DFT results

ScMo(BO3)2 [R-3] / r2SCAN+U (remark: without LO-TO splitting) / maximum zone-center phonon frequency (no LO-TO splitting) 1250 cm⁻¹
B2P2O7F2 [C2, #5] / r²SCAN (remark: without LO-TO splitting) / maximum zone-center phonon frequency (no LO-TO splitting) 1281 cm⁻¹
Ba9Zr8SnO27 [P-31m, #162] / r²SCAN (remark: without LO-TO splitting) / maximum zone-center phonon frequency (no LO-TO splitting) 780 cm⁻¹
Na3Ag2AuS3 [Cmcm] / r2SCANh (remark: without LO-TO splitting) / maximum zone-center phonon frequency (no LO-TO splitting) 342 cm⁻¹
Pa3Ir3Sb4 [I-43d] / r²SCAN (remark: without LO-TO splitting) / maximum zone-center phonon frequency (no LO-TO splitting) 193 cm⁻¹
MgMoO4 [C2/m, #12] / r²SCAN (remark: without LO-TO splitting) / maximum zone-center phonon frequency (no LO-TO splitting) 993 cm⁻¹
Lu2Ge2O7 [Fdd2, #43] / r2SCANh (remark: without LO-TO splitting) / maximum zone-center phonon frequency (no LO-TO splitting) 980 cm⁻¹
GaVO4 [P-1, #2] / r²SCAN (remark: without LO-TO splitting) / maximum zone-center phonon frequency (no LO-TO splitting) 853 cm⁻¹
KHI2 [C2/m, #12] / r2SCANh (remark: without LO-TO splitting) / maximum zone-center phonon frequency (no LO-TO splitting) 603 cm⁻¹
CaB2O4 [Pbcn] / r²SCAN (remark: without LO-TO splitting) / maximum zone-center phonon frequency (no LO-TO splitting) 1612 cm⁻¹
Na2BeF4 [Ama2, #40] / r²SCAN (remark: without LO-TO splitting) / maximum zone-center phonon frequency (no LO-TO splitting) 884 cm⁻¹
Li2Cu6Ti3GeO12 [P-1, #2] / r2SCAN+U (remark: without LO-TO splitting) / maximum zone-center phonon frequency (no LO-TO splitting) 746 cm⁻¹
SrAcGaTiO6 [P42/mmc] / PBE0 (remark: without LO-TO splitting) / maximum zone-center phonon frequency (no LO-TO splitting) 811 cm⁻¹
CaIn2O4 [Fd-3m, #227] / r2SCANh (remark: without LO-TO splitting) / maximum zone-center phonon frequency (no LO-TO splitting) 609 cm⁻¹
AuGaS2 [Ibam, #72] / HSEsol (remark: without LO-TO splitting) / maximum zone-center phonon frequency (no LO-TO splitting) 403 cm⁻¹
KSiAsTe [Pca21] / r²SCAN (remark: without LO-TO splitting) / maximum zone-center phonon frequency (no LO-TO splitting) 405 cm⁻¹